At the DFT-PBE level, orthorhombic Cd₂InP (Cmcm) shows a ρ_calc of 5.885 g/cm^3, a mean distance to the closest neighbouring atom of 2.770 Å, a cell parameter a of 4.494 Å, a lattice constant b of 22.53 Å, a c-axis length of 4.131 Å and a mean bond length between the P site and its 6 nearest neighbours of 2.757 Å. At the DFT-PBEsol level, orthorhombic ordered Zr₀.₂₅Ti₀.₇₅N (Imma) shows a ρ_calc of 6.017 g/cm^3, a mean distance to the closest neighbouring atom of 2.102 Å, a cell parameter a of 4.319 Å, a lattice constant b of 4.321 Å and a c-axis length of 17.21 Å. According to DFT-PBEsol, tetragonal CaTaB₄C₄ (P4/m) has a ρ_calc of 5.792 g/cm^3, a mean distance to the closest neighbouring atom of 1.716 Å, a cell parameter a of 5.288 Å, a c-axis length of 3.203 Å and a mean bond length between the Ta site and its 16 nearest neighbours of 2.555 Å. At the DFT-PBEsol level, cubic ordered Sn₀.₃₇₅Si₀.₁₂₅Ge₀.₅ (P4̄3m) (-2.4% (001) biaxial strain) shows a ρ_calc of 5.430 g/cm^3, a mean distance to the closest neighbouring atom of 2.494 Å, a min. Si–1NN distance of 2.426 Å, a largest Si–ligand distance in the first coordination shell of 2.426 Å and a (001) out-of-plane strain of 2.136 %. At the DFT-PBEsol level, orthorhombic ordered Sn₀.₂₅Si₀.₇₅ (Imm2) shows a ρ_calc of 3.636 g/cm^3, a mean distance to the closest neighbouring atom of 2.414 Å, a cell parameter a of 4.019 Å, a lattice constant b of 13.24 Å, a c-axis length of 6.970 Å and a mean bond length between the Sn site and its 4 nearest neighbours of 2.584 Å. According to DFT (r2SCAN), monoclinic TaTi₂N₃ (Cm) has a ρ_calc of 8.693 g/cm^3, a mean distance to the closest neighbouring atom of 2.156 Å, a cell parameter a of 7.489 Å, a lattice constant b of 2.915 Å, a c-axis length of 5.747 Å and a lattice parameter β (conventional cell) of 104.0 °. At the DFT-PBE level, rhombohedral ordered Cd₀.₅Mg₀.₅S₀.₅Se₀.₅ (R3m) shows a ρ_calc of 3.913 g/cm^3, a mean distance to the closest neighbouring atom of 2.519 Å, a cell parameter a of 4.213 Å, a c-axis length of 20.52 Å and a mean bond length between the Mg site and its 4 nearest neighbours of 2.551 Å. According to DFT-PBE, tetragonal Sn₂FeTaO₆ (P4/mmm) (remark: not the ground state) has a ρ_calc of 7.373 g/cm^3, a mean distance to the closest neighbouring atom of 2.118 Å, a cell parameter a of 3.971 Å, a c-axis length of 8.145 Å and a mean bond length between the Sn site and its 12 nearest neighbours of 2.844 Å.